Simulation summary

GaAs, boron-tellurium pair (B_Ga–Te_As), charge +1, atom: As with 1 B at 2.15 Å and 3 Ga at 2.49 to 2.50 Å, 2.1 Å from the defect by DFT (r2SCAN) -> Bader charge of As (ground state) -0.52 e, change in the Bader charge of As (from the perfect crystal) 0.15 e